First-principles data

Compound; Symmetry; Case; Method; Volume [Å³/atom]
ZnO0.933S0.067; P63mc; random alloy; r2SCAN; 12.2